Calculated properties

With r2SCAN, we obtain for intermetallic TaCoAu2 (P4mm) an electronic density of states N(E_F) with SO coupling of 0.59 per eV per atom.
Calculations on francium platinum sulfide (Fr2PtS2) (Immm) with r2SCAN+rVV10 yield an electric field gradient V_zz at Fr of -20.1 ×10²¹ V/m², a Fr quadrupolar asymmetry parameter η_Q of 0.71, an electric field gradient V_zz at S of -11.3 ×10²¹ V/m², a S quadrupolar asymmetry parameter η_Q of 0.62, a size of the S NMR quadrupolar coupling C_Q of 19.0 MHz and a highest NQR transition frequency for S of 10.1 MHz.
Calculations on yttrium magnesium indium chloride (YMgInCl6) (P-31c) with r2SCAN+rVV10 yield an average atomic basin volume of yttrium from Bader analysis of 14.0 Å3, an average atomic basin volume of magnesium from Bader analysis of 5.5 Å3, an average atomic basin volume of indium from Bader analysis of 31.3 Å3 and an average atomic basin volume of chlorine from Bader analysis of 34.0 Å3.
With r2SCAN+rVV10 shifted to the HSE06 gap, we obtain for cesium cerium uranium sulfide (Cs2Ce2US6) (C2/m) a long-wavelength index of refraction of 2.00, an optical dielectric constant of 4.00, a real part of the complex refractive index at 589 nm of 2.08, a Δn(λ → ∞) of 0.160, a Δn at 589 nm of 0.227 and a direct absorption onset at α = 1 μm⁻¹ of 2.67 eV.
Calculations on thallium manganese chloride (Pnma) with HSE06 yield a calculated direct gap E_g^dir of 5.30 eV and a calculated band gap with SOC of 4.91 eV.
With r2SCAN, we obtain for intermetallic NbVPt2 (Cmmm) a calculated band gap with SOC of 0.00 eV.
With r2SCAN, we obtain for Ge7Si9 (P1) a germanium 4s occupation number per atom of 1.3, a VBM-referenced center of mass of the occupied Ge 4s partial DOS of -9.32 eV, a germanium 4p occupation number per atom of 2.8, a VBM-referenced center of mass of the occupied Ge 4p partial DOS of -3.65 eV, a silicon 3p occupation number per atom of 2.7 and a VBM-referenced center of mass of the occupied Si 3p partial DOS of -3.85 eV.
Calculations on intermetallic Ba2PtAg3Sn4 (P-4m2) with r2SCAN yield an unscreened Drude plasma frequency ħω_p of 4.73 eV, a smallest principal Drude plasma energy ħω_p of 2.29 eV, an energy of the lowest-lying plasmon of 10.99 eV, a −Re(ε)/Im(ε) at a wavelength of 633 nm of 0.58, a solar absorptance at zero transmittance of 39 % and a luminous transmittance of a 10 nm thick film of 43 %.